Simulation summary

Crystal	System	Functional	Remark	Result
Cl substituting for Si at the coincidence interface of tetragonal MoSi2(110) with TiN(001)	substituting on the most compressed Si site, one solute atom per 1.06 nm², matched at 6:12 surface cells, rotated by 1.7°, TiN strained by 2.7% and -3.8%	r²SCAN	not checked against measurements; an idealized interface, with no sites tried inside the TiN	segregation energy from a substitutional site in bulk MoSi2 (negative if bound) -0.47 eV
Mn substitution for Si at the (103)[010] symmetric tilt GB in C11b-type MoSi2	one solute per 0.99 nm² of boundary area	PBEsol	not checked against measurements	segregation energy from a substitutional site in bulk MoSi2 (negative if bound) (most stable site) -1.53 eV